Simulation summary

Formula & Space group & System & Functional & Remark & Highest optical phonon frequency at Γ [cm⁻¹] \\
\hline
TiV3 & No. 123 & - & vdW-DF3-opt1 & without LO-TO splitting & 260 \\
Cu3AlNi2 & No. 156 & - & r²SCAN & without LO-TO splitting & 360 \\
La3O4Br & P4/mmm & - & MACE-MPA-0 (machine-learned potential) & without LO-TO splitting & 502 \\
LaZnCu4 & No. 216 & - & PET-OMat-S (machine-learned potential) & without LO-TO splitting & 247 \\
Si2Sb2TeSe5 & P1 & - & rVV10 & without LO-TO splitting & 501 \\
ordered Ba0.5Ca0.5F2 & No. 36 & - & PET-MAD-S 1.6 (machine-learned potential) & without LO-TO splitting & 440 \\
TiVGe2Si2 & No. 22 & - & GGA-PBEsol & without LO-TO splitting & 375 \\
SrGa2Se2Te2 & No. 66 & - & PET-OMAD-S (machine-learned potential) & without LO-TO splitting & 255 \\
iron tetranitride (FeN4) & No. 2 & -1% biaxial strain in the (001) plane & GGA-PBEsol & without LO-TO splitting & 1179 \\
Hf3C2N & No. 164 & +3.6% shear strain between [0001] and [1-100] & SevenNet-0 (machine-learned potential) & without LO-TO splitting & 603 \\
NbCo2Pt & No. 225 & - & GGA-PBEsol & without LO-TO splitting & 185 \\
TiBiS2 & No. 187 & - & HSE & without LO-TO splitting & 409 \\
Sc2ZnGeN4 & I-4 & +1.6% biaxial strain in the (110) plane & GGA-PBEsol & without LO-TO splitting & 671 \\
Ti2Nb2Ru & No. 139 & - & PET-OMat-S (machine-learned potential) & without LO-TO splitting & 305 \\
Li3InAl2Te6 & No. 82 & - & PET-MAD-S 1.6 (machine-learned potential) & without LO-TO splitting & 347 \\
SrAg2Zn2 & I4/mmm & - & GGA-PBEsol & without LO-TO splitting & 184 \\
LaPt3B & No. 99 & - & PET-OMAD-S (machine-learned potential) & without LO-TO splitting & 517 \\
In2Ga2BAs5 & No. 119 & +4.5% uniaxial strain along [110], other dimensions held & GGA-PBEsol & without LO-TO splitting & 489 \\
rocksalt tin arsenide & - & at 2 GPa & PET-OMAD-S (machine-learned potential) & without LO-TO splitting & 107 \\
α-bismuth oxide & - & - & GGA-PBEsol & without LO-TO splitting & 518 \\
C15 TaCo2 & - & - & EAM (force field) & without LO-TO splitting & 424 \\
In2GaAlP4 & No. 38 & - & r²SCAN & without LO-TO splitting & 416 \\
Al2AsSb & R3m & -1% uniaxial strain along [11-20] & GGA-PBEsol & without LO-TO splitting & 357 \\
hexagonal Mn3Ge & P63/mmc & +2.4% biaxial strain in the (0001) plane, other dimensions held & PET-OMat-S (machine-learned potential) & without LO-TO splitting & 288 \\